Calculated properties

* Au (111)/NaTaO3 (120) (orthorhombic perovskite type) interface: r2SCAN+rVV10 with HSE06 band edges electron barrier 0.88 eV